DFT results

compound	space group	system	method	result
Cs2KInCl4	Cm, monoclinic	-	EV93	reciprocal of the direction-averaged inverse hole effective mass 0.794 m_e
CaLaPt2Ni6B2	P6/mmm, hexagonal	under biaxial strain of +2% in the (0001) plane	PET-OMat-S (machine-learned potential)	V/N 14 Å^3/atom
Sr2RuSnO6	P4/mmm, tetragonal	-	LDA	density of states N(E) averaged over approximately E_F ± 0.2 eV 0.425 states/eV per atom; degree of spin polarisation around E_F 4.32 %; largest atomic spin magnetic moment 0.087 μ_B
TaHf7N4	P3m1, trigonal	under biaxial strain of -1.6% in the (0001) plane	PBEsol	calculated bandgap energy 0.0 eV